Q: What does PBE0-D3(BJ)//ωB97X-D3(BJ) give for an intermediate of the gas-phase ligand exchange TiCpCl3 + Al(CH3)3 → Ti(CH3)Cl3 + Al(CH3)2Cp (singlet state, old and new bonds both present) (remark: not checked against measurements)?
A: The enthalpy at 298 K relative to the separated reactants is 97.1 kJ/mol.